NiAg<sub>4</sub>Sn (C2/m) by r²SCAN+rVV10 -> N(E) within ~0.2 eV of E<sub>F</sub> 0.366 states/eV per atom
CuIn4Sb (C2/m) by r2SCAN -> N(E) within ~0.2 eV of E<sub>F</sub> 0.402 states/eV per atom
HfZr<sub>3</sub>P<sub>2</sub> (I4mm) by WC -> N(E) within ~0.2 eV of E<sub>F</sub> 0.566 states/eV per atom
Sr<sub>2</sub>TiNbO<sub>6</sub> (I4/m) by r2SCAN -> N(E) within ~0.2 eV of E<sub>F</sub> 0.220 states/eV per atom
Nb<sub>2</sub>Mo<sub>4</sub>IrPt (Pm) by TPSS -> N(E) within ~0.2 eV of E<sub>F</sub> 1.135 states/eV per atom
InGa<sub>3</sub>PBi<sub>3</sub> (Pmm2) by AM05 -> N(E) within ~0.2 eV of E<sub>F</sub> 0.152 states/eV per atom
BaZrCu (P4/nmm), on the lattice of BaZrPt by r2SCAN -> N(E) within ~0.2 eV of E<sub>F</sub> 1.124 states/eV per atom, unscreened plasma energy averaged over polarisation directions 2.985 eV, bare in-plane plasma frequency ω<sub>p</sub>,ab 3.361 eV, mean ρ<sub>0</sub> × λ over crystal directions 16.04 10⁻¹⁶ Ω m², ρ<sub>0λ</sub> within the basal plane 12.54 10⁻¹⁶ Ω m², ρ<sub>0</sub> × λ (∥ c) 36.15 10⁻¹⁶ Ω m²
RuRhAl<sub>2</sub> (Fm-3m) by MS1 -> N(E) within ~0.2 eV of E<sub>F</sub> 0.256 states/eV per atom, average band velocity magnitude at E<sub>F</sub> 9.104 10⁵ m/s
CrB-type YCo by PBEsol -> N(E) within ~0.2 eV of E<sub>F</sub> 0.966 states/eV per atom, average band velocity magnitude at E<sub>F</sub> 1.739 10⁵ m/s
Hf2NbCN (R3m) by vdW-DF-cx -> N(E) within ~0.2 eV of E<sub>F</sub> 0.289 states/eV per atom
La<sub>2</sub>ZnSi (Fm-3m), fixed La<sub>2</sub>AgSi cell by WC -> N(E) within ~0.2 eV of E<sub>F</sub> 0.727 states/eV per atom, average band velocity magnitude at E<sub>F</sub> 3.567 10⁵ m/s
SrCaZnGa (F-43m) by LDA -> N(E) within ~0.2 eV of E<sub>F</sub> 0.660 states/eV per atom
LaTiNi<sub>2</sub>Zn (I-4m2) by HSE06 -> N(E) within ~0.2 eV of E<sub>F</sub> 0.813 states/eV per atom
Cu<sub>3</sub>PtGa<sub>4</sub> (P4/mmm) by HSE06 (remark: doubtful) -> N(E) within ~0.2 eV of E<sub>F</sub> 0.256 states/eV per atom
BaIrNiCu (R3m), +1.6% biaxial strain parallel to (0001) by BLYP -> N(E) within ~0.2 eV of E<sub>F</sub> 0.835 states/eV per atom, average band velocity magnitude at E<sub>F</sub> 2.089 10⁵ m/s, strain energy 7.871 meV/atom, mean in-plane stress (negative in compression) 3.451 GPa
WGeSi (P-62m), on the lattice of RuGeSi by r2SCAN (remark: doubtful) -> N(E) within ~0.2 eV of E<sub>F</sub> 0.498 states/eV per atom